Calculated properties

formula & space group & theory & lattice parameter along the a axis [Å] & length of lattice vector c [Å] & density [g/cm3] & average distance from each atom to its closest neighbor [Å] & minimum distance from Ni to its nearest neighbors [Å] & maximum first-shell bond length around nickel [Å] \\
\hline
MnFeNi$_6$ & P4/mmm & GGA-PBEsol & 3.496 & 14.03 & 8.966 & 2.461 & 2.449 & 2.503 \\